Simulation summary

* hexagonal ordered Ga0.5Al0.5Se (P-6m2): HSE06+D3 volume 25.2 Å³/atom
* Sc3CuO (Cmcm), +2% uniaxial strain along [100]: PET-OMat-S (machine-learned potential) energy relative to the unstrained cell 2.219 meV/atom, uniaxial stress, positive in tension 2.167 GPa
* tetragonal La2NiSnO6 (P4/mmm), under 6 GPa: HSEsol largest spin moment on one atom 1.701 μB
* trigonal Lu2Ge2O5 (P-3m1): r²SCAN electron effective mass 0.38 m_e
* tetragonal Ba2AuIn7 (P-4m2): GGA-PBEsol volume 28.2 Å³/atom
* NbCo3Al2 (P4/mmm): PBEsol+SOC density of states within about 0.2 eV of the Fermi level 0.533 states/eV per atom
* cubic Re3Pt (Pm-3m): DFT-LDA density of states within about 0.2 eV of the Fermi level 0.878 states/eV per atom, mean Fermi velocity 4.780 10⁵ m/s
* cubic Rh4Co4Hg4Al3Ga (P-43m): PET-OMat-S (machine-learned potential) volume 14.8 Å³/atom
* hexagonal TaMo2Te6 (P-6m2): r2SCAN+rVV10 density 7.709 g/cm³, mean distance to the nearest neighbour 2.749 Å, lattice constant a 3.594 Å, lattice constant c 21.92 Å, mean distance from the Ta site to its 6 nearest neighbours 2.780 Å
* hexagonal Li2Ba2AsBi (P-6m2), lattice parameters set to Li2Ba2SbBi values: mBJ electron effective mass 0.44 m_e
* Pd2B (P63/mmc): HSE formation energy -0.21 eV/atom
* HfPd2NiGe2 (P-4m2): SevenNet-l3i5 (machine-learned potential) elastic constant C11 167.2 GPa, elastic constant C12 145.8 GPa, elastic constant C13 104.5 GPa, elastic constant C33 257.2 GPa, elastic constant C44 -35.26 GPa
* orthorhombic RuPt2NiAl4 (Cmmm): TPSS calculated band gap 0.00 eV
* trigonal NaIn2LaP2 (P-3m1): GGA-PBEsol formation energy -0.35 eV/atom
* tetragonal Zr4CuAl (P4/mmm): r2SCAN-L (remark: doubtful: it includes the strain energy of another functional's geometry) formation energy -0.20 eV/atom
* In7P4As3 (R3m), R3m order with 43% unlike pairs: HSE formation energy -0.34 eV/atom